First-principles data

Ta5Al (space group No. 65) | SevenNet-l3i5 (machine-learned potential) (remark: doubtful: it relaxed to a cell whose proportions differ from the given one's by over 8%; without LO-TO splitting) | top zone-centre optical mode 315 cm⁻¹